Calculated properties

Task: estimate the MACE-MPA-0+D3(BJ) (machine-learned potential) result for AlSc3Y2N6 in Cm, no. 8.
Answer: formation energy per atom -1.79 eV atom⁻¹

Q: What does revTPSS give for Ag2IBr in Imm2, no. 44 (remark: doubtful: it includes the strain energy of another functional's geometry)?
A: The formation energy per atom is -0.20 eV atom⁻¹.

Q: What does r2SCAN+D3(BJ) give for AlB2P2As in I-4m2, no. 119 (remark: doubtful: it includes the strain energy of another functional's geometry)?
A: The formation energy per atom is -0.26 eV atom⁻¹.

Q: What does DFT (r2SCAN) give for In2AlPSb2 in I-4m2 (remark: doubtful: it includes the strain energy of another functional's geometry)?
A: The formation energy per atom is -0.26 eV atom⁻¹.

Task: estimate the SevenNet-0 (machine-learned potential) result for NiPtIr2Si4 in Pm, no. 6.
Answer: formation energy per atom -0.67 eV atom⁻¹

Q: What does DFT (LDA) give for Cs2TlFeF6 in Fm-3m?
A: The formation energy per atom is -2.52 eV atom⁻¹.

Task: estimate the revPBE result for Sr2SbVO6 in P4/mmm, no. 123 (remark: doubtful: it includes the strain energy of another functional's geometry).
Answer: formation energy per atom -2.11 eV atom⁻¹

Task: estimate the SevenNet-0 (machine-learned potential) result for InAlO3 in R-3, no. 148.
Answer: formation energy per atom -2.27 eV atom⁻¹

Q: What does DFT-PBEsol give for In3Ru in P4_2/mnm, no. 136?
A: The formation energy per atom is -0.16 eV atom⁻¹.

Task: estimate the vdW-DF-cx result for ZnHgOSe in P3m1, no. 156 (remark: doubtful: it includes the strain energy of another functional's geometry).
Answer: formation energy per atom -0.50 eV atom⁻¹

Task: estimate the DFT (LDA) result for MoSeTe in P-6m2, no. 187.
Answer: formation energy per atom -0.50 eV atom⁻¹

Task: estimate the r2SCAN+rVV10 result for TiSiC2 in R3m (remark: doubtful: it includes the strain energy of another functional's geometry).
Answer: formation energy per atom -0.23 eV atom⁻¹

Task: estimate the MACE-MPA-0 (machine-learned potential) result for Cd2MgZnTe4 in P2221.
Answer: formation energy per atom -0.59 eV atom⁻¹

Q: What does DFT-PBEsol give for W4FeNiB4 in C2/m?
A: The formation energy per atom is -0.50 eV atom⁻¹.

Task: estimate the SCAN result for Cd5HgTe6 in Cm, no. 8 (remark: doubtful: it includes the strain energy of another functional's geometry).
Answer: formation energy per atom -0.42 eV atom⁻¹

Q: What does DFT-PBEsol give for HgCdTe2 in P3m1, no. 156?
A: The formation energy per atom is -0.24 eV atom⁻¹.

Task: estimate the DFT-PBE result for TaNbC2 in P4/mmm, no. 123.
Answer: formation energy per atom -0.64 eV atom⁻¹

Task: estimate the DFT-PBEsol result for double perovskite TaBa2ScO6 in Fm-3m, no. 225 (P4/mmm-ordered, unlike-pair fraction 100%).
Answer: formation energy per atom -3.33 eV atom⁻¹

Q: What does DFT (LDA) give for NiCoFe2 in R-3m, no. 166 (remark: doubtful: it includes the strain energy of another functional's geometry)?
A: The formation energy per atom is 0.07 eV atom⁻¹.

Task: estimate the PBE+D3 result for In2BSb3 in Imm2, no. 44 (remark: doubtful: it includes the strain energy of another functional's geometry).
Answer: formation energy per atom 0.18 eV atom⁻¹

Q: What does DFT-PBEsol give for scheelite-type yttrium orthovanadate in I4_1/a, no. 88?
A: The formation energy per atom is -3.10 eV atom⁻¹.

Q: What does PBE+U give for EuPt2As2 in P4/nmm?
A: The formation energy per atom is -0.77 eV atom⁻¹.

Q: What does DFT-PBEsol give for Zn3Se2Te in P-3m1?
A: The formation energy per atom is -0.32 eV atom⁻¹.

Task: estimate the DFT (r2SCAN) result for Zr3Hf3N4O6 in Cm, no. 8.
Answer: formation energy per atom -3.03 eV atom⁻¹

Task: estimate the DFT-PBE result for ZrGeO4 (zirconium germanate) in P2_1/c, no. 14.
Answer: formation energy per atom -2.44 eV atom⁻¹

Q: What does PET-OMAD-S (machine-learned potential) give for Ge2Si3C5 in R3m, no. 160 (remark: doubtful: it includes the strain energy of another functional's geometry)?
A: The formation energy per atom is 0.46 eV atom⁻¹.

Q: What does AM05 give for c-sodium thioantimonate?
A: The formation energy per atom is -0.77 eV atom⁻¹.

Q: What does DFT (r2SCAN) give for Ni5Pt in Pmmm, no. 47 (remark: doubtful: it includes the strain energy of another functional's geometry)?
A: The formation energy per atom is -0.02 eV atom⁻¹.

Task: estimate the PET-OMat-S (machine-learned potential) result for Mo5W3N8 in C2/m, no. 12.
Answer: formation energy per atom -0.41 eV atom⁻¹

Task: estimate the rev-vdW-DF2 result for SnCdO2 in P4/nmm, no. 129.
Answer: formation energy per atom -1.06 eV atom⁻¹

Q: What does DFT-PBE give for In2O3 (indium(III) oxide) in P-4m2, no. 115 (remark: doubtful: it includes the strain energy of another functional's geometry)?
A: The formation energy per atom is -1.23 eV atom⁻¹.
Measurements on In2O3 (Ia-3) find a formation enthalpy of -930.9 kJ/mol (298 K).

Task: estimate the DFT-PBE result for TaHf2Si3C6 in P3m1 (remark: doubtful: it includes the strain energy of another functional's geometry).
Answer: formation energy per atom -0.07 eV atom⁻¹